Computed values

crystal, symmetry, functional, result
MgCd3S2Se2, #160, DFT-PBEsol, elastic constant C13 38.65 GPa; elastic constant C33 87.56 GPa; elastic constant C44 14.00 GPa; Poisson's ratio (Hill average) 0.364; longitudinal speed of sound in a polycrystal 4.043 km/s; transverse speed of sound in a polycrystal 1.868 km/s
Ti3VTe8, #166, rVV10, elastic constant C13 17.70 GPa; elastic constant C33 38.60 GPa; elastic constant C44 5.91 GPa; largest spin moment on one atom 1.429 μB; Poisson's ratio (Hill average) 0.321